First-principles data

LaYAl2O6 (space group Imm2) (+1.6% uniaxial strain along [100]) was studied in DFT-PBEsol, where its harmonic mean of the directional hole effective masses equals 1.650 mₑ, its strain energy E$_s$ equals 2.549 meV/atom and its uniaxial normal stress (compression negative) equals 5.079 GPa.
CuNiCo (space group P3m1, no. 156) (at a pressure of 8 GPa) was studied in rMS-RPBEl, where its D(E) averaged from about 0.2 eV below to about 0.2 eV above E$_F$ equals 0.903 states/eV per atom, its mean Fermi speed equals 3.454 10⁵ m/s, its spin polarization around the Fermi energy equals -65.66 % and its maximum local spin moment equals 1.813 μ_B.
Cu5Zn4In (space group P4/mmm) was studied in MACE-MPA-0 (machine-learned potential), where its bulk modulus B equals 104 GPa.
MoNb$_2$TaS$_8$ (space group P-6m2, no. 187) was studied in r2SCAN+D3(BJ), where its mean atomic volume equals 19.1 Å3/atom.
Pb3Hg2S5 (space group R3m) was studied in r2SCAN+rVV10, where its theoretical direct gap E$_g$,dir equals 0.910 eV.
Within SevenNet-0 (machine-learned potential), Al$_4$Au$_3$SrBaAs (space group Pmm2, no. 25) is found to have a mean atomic volume of 22.5 Å3/atom.
Mn3Rh (space group P-4m2) was studied in TASK, where its magnetic moment equals 0.00 μB per atom.
Within HSE06+D3(BJ), UNI (space group P4/nmm, no. 129) is found to have a maximum local spin moment of 1.586 μ_B.
CeSi$_2$ (space group I4$_1$/amd, no. 141) was studied in optB88-vdW+SOC, where its D(E) averaged from about 0.2 eV below to about 0.2 eV above E$_F$ equals 1.857 states/eV per atom.
Within DFT-PBEsol, AlHf$_3$P (space group Cmcm, no. 63) is found to have a Debye temperature (elastic) of 285.6 K.
Al$_3$IrFe$_2$ (space group P4/mmm, no. 123) was studied in DFT-PBEsol, where its formation energy equals -0.57 eV per atom.
ordered Sc$_{0.4}$In$_{0.2}$Ga$_{0.4}$N (space group P-1, no. 2) (P-1 atomic arrangement with 44% mixed pairs) was studied in DFT-HSE06, where its theoretical bandgap energy equals 3.21 eV.
Mo$_3$HfSe$_2$Te$_6$ (space group P3m1, no. 156) (+2.4% [0001] uniaxial strain) was studied in r2SCAN+rVV10, where its lattice parameter a equals 3.563 Å, its cell length c equals 28.47 Å, its ρ equals 7.373 g/cm^3, its average nearest-neighbor distance equals 2.700 Å, its minimum first-shell distance around Te equals 2.728 Å and its first-shell Te bond distance (max.) equals 2.876 Å.
AuSn$_3$Nb$_8$C$_4$ (space group Imm2, no. 44) was studied in DFT-r2SCAN, where its first-shell C bond distance (max.) equals 2.209 Å.
Co7Au2 (space group P-31m) was studied in SevenNet-l3i5 (machine-learned potential), where its mean atomic volume equals 13.0 Å3/atom.
AlO3Ti (space group Pnma, orthorhombic) (+3% axial strain along [010] at fixed cross-section) was studied in PBEsol+DMFT, where its largest long-lived d-shell local moment in the paramagnetic state equals 0.970 μ_B and its instantaneous d-shell moment (maximum over sites) equals 1.314 μ_B.